The Sc_Mg–V_O pair in rock-salt MgO (charge 0, spin 1/2, about C2v symmetry, nucleus: Mg with 5 O at 2.07 to 2.14 Å, 2.93 Å from the atom with the most spin, mean of 2 alike) was studied in r²SCAN on HSE06 geometries, where its CQ(²⁵Mg) equals -3.83 MHz and its ∫(ρ↑ − ρ↓) dV over the atom's Voronoi cell equals 0.091 electrons.